When W₃MoC₂ (P2/m) is calculated with r²SCAN, the average DOS within approximately ±0.4 eV of the Fermi level is 0.494 states/eV per atom.

We ran PET-OMat-S (machine-learned potential) on a neutral Ga vacancy (site 1 of 3) in Y2ZnGa3 (P3m1) (24-atom cell, from the pure elements) and found that its defect formation enthalpy ΔHf is 1.3 eV.

When an arsenic-for-selenium substitution (site 2 of 3) in Na₂GeSe₃ (P2₁/c) (1 of 24 replaced) is calculated with LDA, the total spin magnetic moment of the cell is 1 Bohr magnetons and the highest spin moment of any atom is 0.634 Bohr magnetons.

We ran r²SCAN on Ag₂GeSiTe₄ (Fmm2) and found that its bulk elastic modulus is 37 GPa.

We ran GGA-PBEsol on a (101) slab of Ti₅Zn₄Al (P4/mmm) (slab thickness = 8.3 Å) and found that its average DOS within approximately ±0.2 eV of the Fermi level is 1.117 states/eV per atom, its DOS spin polarization near EF is -1.99 % and its highest spin moment of any atom is 1.059 Bohr magnetons.

We ran GGA-PBEsol on a (100) slab of Cr₂As (P4/nmm) (slab thickness = 8.7 Å) (remark: doubtful) and found that its average DOS within approximately ±0.2 eV of the Fermi level is 0.797 states/eV per atom, its DOS spin polarization near EF is 11.02 % and its highest spin moment of any atom is 2.802 Bohr magnetons.

We ran HSE on a (110) slab of half-Heusler NaCdAs (slab thickness = 4.6 Å) and found that its calculated lowest direct bandgap is 1.167 eV.

We ran r²SCAN on a neutral bromine vacancy in BaO₆Br₂ (C2/c) (36-atom host supercell) and found that its total spin magnetic moment of the cell is 1 Bohr magnetons and its highest spin moment of any atom is 0.335 Bohr magnetons.

When a (110) slab of Pd₃AuZn₄ (P4/mmm) (slab thickness = 8.2 Å) is calculated with vdW-DF2 (remark: doubtful: it includes the strain energy of another functional's geometry), the surface energy γ is 0.9 J m-2.

We ran r²SCAN on a (110) slab of Sc₂CoGa (Fm3̄m) (slab thickness = 4.5 Å) (remark: not the ground state) and found that its average DOS within approximately ±0.2 eV of the Fermi level is 0.761 states/eV per atom and its highest spin moment of any atom is 0.505 Bohr magnetons.

We ran HSE on BaY₂S₃ (P3̄m1) and found that its average DOS within approximately ±0.4 eV of the Fermi level is 0.320 states/eV per atom.

We ran r²SCAN on a neutral copper antisite on the nickel site in Ni₂Cu₇ (P6̄2m) (27-atom host supercell) and found that its average DOS within approximately ±0.4 eV of the Fermi level is 0.541 states/eV per atom.

We ran GGA-PBEsol on VGe₂O₆ (C2/c) and found that its E_form is -1.9 eV atom⁻¹.

When a neutral Ir vacancy in LaHf2Ir2 (I4/mmm) (25-atom cell) is calculated with HSE, the average DOS within approximately ±0.4 eV of the Fermi level is 0.732 states/eV per atom.

We ran AM05 on VSi₂ (P3₂12) and found that its average DOS within approximately ±0.4 eV of the Fermi level is 0.471 states/eV per atom.

We ran BEEF-vdW on a neutral interstitial boron atom in MnFe₅Co₂ (I4/mmm) (32-atom host supercell) and found that its average DOS within approximately ±0.4 eV of the Fermi level is 0.834 states/eV per atom, its DOS spin polarization near EF is 0.80 %, its total spin magnetic moment of the cell is 72.17 Bohr magnetons and its highest spin moment of any atom is 2.554 Bohr magnetons.

When Ni3Si (Pm-3m) is calculated with MACE-MPA-0 (machine-learned potential), the longitudinal wave speed cL in a polycrystal is 6.565 km/s, the transverse wave speed cT in a polycrystalline solid is 3.507 km/s and the Debye temperature ΘD from the average sound velocity is 528.1 K.

When HfNb₂TiO₈ (Imm2) is calculated with GGA-PBEsol (remark: without LO-TO splitting), the highest Γ-point phonon frequency is 697 cm-1.

When Mn₂Ta₂O₇ (C2/m) is calculated with r²SCAN+rVV10 (remark: not the ground state), the magnetic moment is 0.9 Bohr magnetons per atom.

We ran LDA (VWN) on CaAuGa (C2/m) and found that its calculated energy band gap is 0.0 eV.

When VPdAu (I4mm) is calculated with r²SCAN, the mean atomic volume is 15 Å^3/atom.

When a (110) slab of Ta₈Co (I4/mmm) (slab thickness = 20.3 Å) is calculated with EAM (force field), the surface energy γ is 2.0 J m-2.

We ran r²SCAN on Pd substituting for Cu in NbRh2Cu (P4/mmm) (1 in 8) and found that its substitution energy E_sub is -0.4 eV.

When an antimony-for-phosphorus substitution (4-fold site) in MoP₂ (Cmc2₁) (1 of 24 replaced) is calculated with r²SCAN+D3(BJ)+SOC, the average DOS within approximately ±0.4 eV of the Fermi level is 0.170 states/eV per atom.